Calculated properties

At the r2SCAN level, Zn$_{2}$Cd$_{2}$S$_{2}$SeTe (Fmm2) shows a mean atomic volume of 25.3 Å³/atom. According to PBEsol, RbPbGeO$_{3}$F (P$\bar{6}$m2) (remark: doubtful) has an effective mass of electrons of 0.86 m₀.